Computed values

N12 run on HfRuPdGa [I-4m2, tetragonal], neutral H_i defect, simulation box of 32 atoms finished: density of states within about 0.4 eV of the Fermi level = 0.350 states/eV per atom
DFT (PBEsol) run on Ti2AlN [P63/mmc], Pt substituting for Al, 5.56% Pt finished: density of states within about 0.4 eV of the Fermi level = 0.450 states/eV per atom
HSEsol run on Y3Si [Pnma, orthorhombic] finished: density of states within about 0.4 eV of the Fermi level = 0.860 states/eV per atom
OFR2 run on Hf3Ti2C5 [C2/m, monoclinic] finished: density of states within about 0.4 eV of the Fermi level = 0.149 states/eV per atom
r2SCAN meta-GGA run on Nb3V3Mo6Si4 [P1, triclinic] finished: density of states within about 0.4 eV of the Fermi level = 0.451 states/eV per atom, energy of mixing from V3Mo3Si2 and Nb3Mo3Si2 in the R32 structure = 24.63 meV/atom
vdW-DF-C09 run on CaCu3S3 [R-3, rhombohedral], neutral V_S defect, simulation box of 28 atoms finished: density of states within about 0.4 eV of the Fermi level = 0.452 states/eV per atom
r2SCAN meta-GGA run on V2Pd9Bi [P4/mmm, tetragonal], neutral antisite vanadium on the palladium sublattice (site 2 of 4), simulation box of 24 atoms finished: density of states within about 0.4 eV of the Fermi level = 0.736 states/eV per atom, spin polarisation near the Fermi level = 51.23 %, net spin moment of the cell = 11.32 μB, largest spin moment on one atom = 2.206 μB
r2SCAN+D3(BJ) run on CaCu2Al2 [I4/mmm, tetragonal], Ga_Al defect, site fraction 1/10 finished: density of states within about 0.4 eV of the Fermi level = 0.457 states/eV per atom
HSE06 hybrid DFT run on α-Ti [P6_3/mmc, hexagonal], Pd_Ti defect, site fraction 1/36 finished: density of states within about 0.4 eV of the Fermi level = 0.715 states/eV per atom
r2SCAN meta-GGA run on Ti2CoAl2 [I4mm, tetragonal], neutral Ti_Co defect, simulation box of 25 atoms finished: density of states within about 0.4 eV of the Fermi level = 0.803 states/eV per atom
r2SCAN meta-GGA run on Sn2GeSi [P-6m2, hexagonal], Sb_Si defect, site fraction 1/8 (remark: doubtful) finished: density of states within about 0.4 eV of the Fermi level = 0.183 states/eV per atom
r2SCAN meta-GGA run on V5BGe3 [P63/mcm], Cr substituting for V (8-fold site), 1 in 20 finished: density of states within about 0.4 eV of the Fermi level = 0.727 states/eV per atom
vdW-DF2 run on Ti5Cr3N8 [P4mm, tetragonal] finished: density of states within about 0.4 eV of the Fermi level = 0.417 states/eV per atom, spin polarisation near the Fermi level = -0.07 %, largest spin moment on one atom = 2.333 μB
r2SCAN meta-GGA run on HfNi2Si3 [C2/m], neutral Hf interstitial, 48-atom cell finished: density of states within about 0.4 eV of the Fermi level = 0.401 states/eV per atom
r2SCAN+D3(BJ) run on Hf5In3 [Cmmm, orthorhombic], neutral B_i defect, simulation box of 32 atoms finished: density of states within about 0.4 eV of the Fermi level = 0.700 states/eV per atom
r2SCAN+rVV10 run on CoNiCu2 [P3m1, trigonal], Ga_Ni defect (next to 3 Co, 3 Cu and 6 Ni), 12.5% Ga substitution finished: density of states within about 0.4 eV of the Fermi level = 0.601 states/eV per atom, spin polarisation near the Fermi level = -39.01 %, net spin moment of the cell = 16.27 μB, largest spin moment on one atom = 1.921 μB
DFT (PBEsol) run on Ta3Nb4CN6 [I4mm, tetragonal], Sb_Nb defect (site 3 of 4), 25% Sb substitution finished: density of states within about 0.4 eV of the Fermi level = 0.445 states/eV per atom
HSE06 hybrid DFT run on MgZr2Ti [P4/mmm, tetragonal], neutral H_i defect, simulation box of 36 atoms finished: density of states within about 0.4 eV of the Fermi level = 0.609 states/eV per atom
r2SCAN meta-GGA run on Ti2V2CN3 [R-3m, rhombohedral] finished: density of states within about 0.4 eV of the Fermi level = 0.575 states/eV per atom
r2SCAN meta-GGA run on AuSn3Sb2 [I4/mmm, tetragonal] finished: density of states within about 0.4 eV of the Fermi level = 0.426 states/eV per atom
GAM run on Ag2AuCu5 [Cmmm, orthorhombic] finished: density of states within about 0.4 eV of the Fermi level = 0.282 states/eV per atom, energy of mixing from Au3Cu5 and Ag3Cu5 in the Cmmm structure = 0.513 meV/atom
r2SCAN meta-GGA run on SrMoO3 [Imma] finished: density of states within about 0.4 eV of the Fermi level = 0.384 states/eV per atom
DFT (PBEsol) run on YCo4Ga8 [I4/mmm, tetragonal], neutral V_Ga defect (14-fold site), simulation box of 26 atoms finished: density of states within about 0.4 eV of the Fermi level = 0.714 states/eV per atom
r2SCAN+D3(BJ)-ATM+SOC run on NbSi7C8 [P-4m2, tetragonal], neutral V_Si defect (site 3 of 3), simulation box of 64 atoms finished: density of states within about 0.4 eV of the Fermi level = 0.079 states/eV per atom